Simulation summary

compound & space group & method & result \\
\hline
Ca-Pd-Bi compound CaPd$_6$Bi & P4/mmm & r²SCAN & magnitude of the Bi quadrupole coupling constant 45.0 MHz; Bi NQR frequency ν$_{NQR}$ (highest line) 7.50 MHz \\
La$_3$Mn$_4$Si$_4$ (lanthanum manganese silicide) & I$\bar{4}$3m & r²SCAN & silicon 3p occupation number per atom 3.2; centre of gravity of the occupied Si 3p states with respect to the Fermi energy -2.51 eV \\